1. SiHCl3 on the 2×1 reconstructed Ge(100) surface terminated by one Cl per dimer atom, undissociated, 0.78 molecules/nm²: RPBE-D3//r2SCAN+rVV10 (remark: not checked against measurements) adsorption energy E_ads (negative = exothermic) -0.25 eV
2. OH-terminated amorphous SiO2 (4.1 OH nm⁻²), C atom (in C4H10Al; bonded to 2 H, C and Al; one of 2 alike) of reacted AlEt3 (split into C4H10Al (on O) and C2H5 (on Si)), areal coverage of 0.69 per square nanometer: r2SCAN+rVV10 (remark: one small patch, and a learned potential made the glass; the surface is metastable, as it has a lower form; other products may be lower) bonded C–H distance 1.10 Å, C-C bond distance 1.54 Å, bonded C–Al distance 1.95 Å, vertical offset Δz from the highest non-H atom of the pre-adsorption surface 1.8 Å
3. wolfram (Im-3m, no. 229), impurity-diffusion jump of one zirconium atom into a neighboring tungsten vacancy, d = 2.74 Å, Δ(x, y, z) = (0.5, 0.5, 0.5) in fractional coordinates: RPBE (remark: not checked against measurements) energy barrier Eb 0.98 eV
4. reaction Ti(N(CH3)2)2Cl2* + SiI3* → Ti(N(CH3)2)2Cl* + SiClI3* on Si-terminated C54-TiSi2(111): optB88-vdW//rev-vdW-DF2 (remark: the same calculation in rev-vdW-DF2 missed its lab check; a lower path, on which other bonds change too, may exist; further bonds break past the saddle) reaction barrier referenced to the separately adsorbed reactants 1.72 eV
5. reaction EtCpH* → (EtCp)* + H* on Ni/Si-terminated NiSi(111), EtCpH: 1-ethylcyclopentadiene: rev-vdW-DF2 (remark: not checked against measurements) reaction energy with each species adsorbed separately -0.48 eV
6. amorphous SiO2 network averaging 1/6 OH group per Si atom (model stoichiometry Si36O75H6), reaction Si-O + HF → Si-F + H-O of one molecule with one Si-O bond, for one 1.64 Å Si–O bond chosen for its low-energy transition state, attacked Si coordinated by 4 O, leaving O by 2 Si, Si–O–Si angle 120°: r2SCAN+rVV10 (remark: barely checked against measurements; the glass is a bond-switching model; probably about 0.2 eV too low, to judge by coupled cluster on molecules) transition-state energy above the molecule's lowest state beside the bond 1.02 eV
7. gas-phase reaction Ru(acac)2(CO)2 + NH3 → Ru(NH2)(acac)(CO)2 + Hacac, acac: acetylacetonato: ωB97M(2)//PBE0-D3(BJ) (remark: not checked against measurements) ΔH_rxn at 298 K 146.9 kJ/mol
8. gaseous SnH(NMe2), name: (dimethylamido)hydridotin: B2GP-PLYP-D3(BJ)//ωB97X-D3(BJ) (remark: not checked against measurements) vertical ionization potential 8.39 eV, adiabatic ionization energy 7.77 eV, electron affinity (vertical) 0.32 eV, adiabatic electron affinity 0.52 eV, anion vertical electron detachment energy (VEDE) 0.71 eV
9. C15 Al2Sc: RPBE (remark: not checked against measurements) ρλ at constant λ 14.1 ×10⁻¹⁶ Ω m²
10. attack of aqueous F⁻, accompanied by NH4⁺, that breaks the Si–Si bond of the Si cluster model Si(OH)3-SiH3, explicit solvation by 3 extra waters, 1 molar etchant in preassociated form, associative channel: ωB97M-V/C-PCM//B3LYP-D4 (remark: this method missed its lab check) ΔG(separated reactants → reactant complex) at 25 °C 9.6 kJ/mol, relative Gibbs energy of TS1 (Si-F formation, 25 °C, separated reactants taken as zero) 40.3 kJ/mol, Gibbs energy change from the separated reactants to the first intermediate (adduct) at 25 °C 19.4 kJ/mol, free energy of the second transition state (Si–Si bond breaking) with respect to the isolated reactants at 25 °C 48.6 kJ/mol, free energy of intermediate 2, with the bond cleaved and a new group on the centre, relative to the isolated reactants at 25 °C 24.1 kJ/mol, ΔG(separated reactants → H-transfer TS3) at 25 °C 25.1 kJ/mol
11. reaction Mo(N(CH3)2)2N* → Mo(N(CH3)2)N* + N(CH3)2* on Mo/N-terminated β-Mo2N(001): harmonic transition-state theory on r2SCAN+rVV10//rev-vdW-DF2 (remark: the same calculation in rev-vdW-DF2 missed its lab check on barriers) log₁₀ of the forward rate constant kf (s⁻¹) at 200 °C -2.9, log₁₀ of the forward rate constant kf (s⁻¹) at 300 °C 0.0, log₁₀ of the forward rate constant kf (s⁻¹) at 400 °C 2.0, log10 of the reverse rate constant in s⁻¹ at 300 °C, per site at unit coverages 5.0
12. zinc-blende gallium(III) arsenide (F-43m, no. 216), gallium monovacancy (V_Ga), q = -3, defect density 1×10²⁰ cm⁻³, without phonon-carrier scattering: r2SCAN + T-matrix and Boltzmann transport (remark: this method missed its lab check on dopants that give free carriers; the defect's scattering is probably a little low; the change in the bonds probably reaches beyond the atoms calculated; a lower structure may have been missed; this charge state may not be the stable one) lattice thermal conductivity at 300 K with a boundary scattering length of 20 nm 4.76 W/(m·K), lattice thermal conductivity at 300 K with a boundary scattering length of 100 nm 8.14 W/(m·K), lattice thermal conductivity at 300 K with a boundary scattering length of 1000 nm 12.8 W/(m·K)
13. decomposition of adsorbed cyclo[CH2CH2CH2CHCHCH] to adsorbed 1,3-cyclohexadiene and adsorbed H on Cu(111), chd: 1,3-cyclohexadiene: rev-vdW-DF2 (remark: this method missed its lab check) transition-state energy relative to the adsorbed reactant 0.87 eV
14. 4-layer WS2 nanosheet with AbA–BcB–AbA–BcB interlayer registry, stacking read from the bottom up, capitals denote anions, electrostatically doped in a symmetric double-gate geometry, carrier temperature 300 K, ions clamped: rev-vdW-DF2 with spin-orbit coupling (remark: not checked against measurements) fractional carrier population of layer 3 from the bottom at an n-type doping of 1×10¹³ cm⁻² 0.37, fractional carrier population of layer 4 from the bottom at an n-type doping of 1×10¹³ cm⁻² 0.16, fractional carrier population of layer 1 from the bottom at an n-type doping of 3×10¹³ cm⁻² 0.27, fractional carrier population of layer 2 from the bottom at an n-type doping of 3×10¹³ cm⁻² 0.22, fractional carrier population of layer 3 from the bottom at an n-type doping of 3×10¹³ cm⁻² 0.30, fractional carrier population of layer 4 from the bottom at an n-type doping of 3×10¹³ cm⁻² 0.21
15. the reaction AlHF* → AlH* + F* on Al/Ni-terminated NiAl(110): optB88-vdW//rev-vdW-DF2 (remark: the same calculation in rev-vdW-DF2 missed its lab check; the top lies below the separated reactants or products) transition-state energy relative to the adsorbed reactant 0.68 eV
16. LaPt4In (F-43m, no. 216), cell and coordinates from the r²SCAN meta-GGA: DFT-HSE06 vF (Fermi-surface average) 4.85 ×10⁵ m/s
17. extra H atom at an interstitial site near the amorphous HfO2/amorphous InGaZnO4 interface, distance to interface 1 = 0.3 Å, in a-HfO2, CN(O) = 1 at q = +1, CN(In) = 1 and CN(Zn) = 1 at q = -1: DFT-r2SCAN (remark: one site in one model; shallow levels aren't counted) stable charge state q for any EF in the a-InGaZnO4 gap 1 e
18. [Cu(H3SiO4)2(H2O)3] dissolved in water, square pyramidal, doublet, ligand bound by 2 O, protonated at O ×6; ligand, in any protonation state: silicate: B3LYP-D4/C-PCM with 12 explicit outer waters average distance from copper to the oxygen donor atoms of the ligand 1.907 Å, average Cu–Ow bond distance 2.231 Å, count of donated hydrogen bonds to outer-sphere water 9, number of H-bonds accepted from outer-shell waters 7
19. clean Si(100)-p(2×2) with buckled dimers, C atom (bonded to 3 H and O) of intact adsorbed MeOH, areal coverage of 0.85 per square nanometer: r2SCAN ΔSCF on r2SCAN+rVV10 geometries (remark: not checked against measurements; less sure, as electrons probably drifted into a level that the hole pulls down) C 1s BE shift referenced to C with 3 H and one O as bonded neighbours in methanol vapour -0.21 eV, final-state (screening) part of the C 1s shift (relative to C bonded to 3 H and O in gaseous MeOH) -2.42 eV
20. bare C54-TiSi2(001) vs. a-HfO2 (6.7 OH/nm²), initial uptake of MoO2Cl2 after the inhibitor acetylacetone (enol) (100 Pa; a layer with a one-molecule gap in each cell wherever it stays), partial pressure of the precursor: 10 Pa: transition-state theory on r2SCAN+rVV10 (no better than guessing on published processes) (remark: this method missed its lab check on sticking probabilities; first steps on ideal surfaces, not a film's selectivity; one patch of a glass that a learned potential made; the slab has a lower form; this approach missed its lab check on selectivity; uptake on HfO2 is rough; uptake on TiSi2(001) may be too high) log₁₀ of the uptake selectivity ratio, TiSi2(001) over HfO2, at 250 °C 0.0, log₁₀ of the uptake selectivity ratio, TiSi2(001) over HfO2, at 400 °C 0.1
21. Hf0.5Zr0.5O2 in the tetragonal P42/nmc structure with Tm replacing 18.8% of the cations, charge-balanced by vacancies on 4.69% of the O sites, unstressed, disorder represented by a single Hf13Zr13Tm6O61 quasirandom cell: DFT (LDA) (remark: not checked against measurements; nearer to cubic than to tetragonal) mean electronic dielectric constant 5.18
22. amorphous mixed oxide of indium, gallium and zinc in the atomic proportions 4:2:3, O atom (bonded to 3 In at 2.03 to 2.11 Å), undefected host, quenched structure no. 3: HSE06 on r2SCAN geometries (remark: such values missed their lab check; a learned potential made the glass) C_Q (e²qQ/h) of ¹⁷O 4.97 MHz
23. pristine TiN(100) surface, etch step *NH2 + *NH → *N + NH3(g) (NH3 forming from NH2 and a neighbouring NH; once the site has reacted with 3 HCl), surface area of 1.16 nm² per cell: r2SCAN+rVV10 (remark: not checked against measurements; a higher saddle may lie on the way; its electronic state is in doubt; the initial surface may have a lower form; the saddle covers only a later part of the step) barrier height measured from the initial state of the reaction path 0.22 eV, overall activation barrier including product desorption (maximum energy increase from any state to a subsequent one) 1.35 eV
24. clean (0001) surface of ruthenium, reaction Ru(chd)(CO)3 → Ru(chd)(CO)2* + CO* (Ru(chd)(CO)3 = tricarbonyl(1,3-cyclohexadiene)ruthenium) at a full inhibitor layer of aniline (bound by aniline → C6H6N* + ½ H2; 1.9 per nm²), A = 1.57 nm² per cell: optB88-vdW//r2SCAN+rVV10 (remark: not checked against measurements; from a constrained structure, not a true saddle) ETS relative to the separated reactants -3.33 eV, increase in TS energy caused by the inhibitor, relative to the uninhibited surface, each at its best site -0.10 eV